Calculated properties

ZrAgGa2 (P4/mmm) by hybrid DFT (HSE06) (remark: without LO-TO splitting) → highest-frequency Γ mode without LO–TO splitting 220 1/cm
MgScAlS4 (Imma) by PET-OMAD-S (machine-learned potential) (remark: without LO-TO splitting) → highest-frequency Γ mode without LO–TO splitting 418 1/cm
ZrAuAl (F-43m) by DFT-PBEsol (remark: without LO-TO splitting) → highest-frequency Γ mode without LO–TO splitting 257 1/cm
TaCu3 (Pm-3m), on the lattice of TaCo3 by hybrid DFT (HSE06) (remark: without LO-TO splitting) → highest-frequency Γ mode without LO–TO splitting 247 1/cm
cubic WPt3 intermetallic (Pm-3m) by HISS (remark: without LO-TO splitting) → highest-frequency Γ mode without LO–TO splitting 173 1/cm
KLiMgS2 (I-4m2) by DFT-PBEsol (remark: without LO-TO splitting) → highest-frequency Γ mode without LO–TO splitting 419 1/cm
tetragonal CaAgZnSi2 (calcium silver zinc silicide) (I-4m2), -1.5% biaxial strain in the (001) plane by DFT (r2SCAN) (remark: without LO-TO splitting) → highest-frequency Γ mode without LO–TO splitting 457 1/cm
cubic SrAlF6 (strontium aluminum fluoride) (Fm-3m), on the lattice of CaAlF6 by hybrid DFT (HSE06) (remark: without LO-TO splitting) → highest-frequency Γ mode without LO–TO splitting 686 1/cm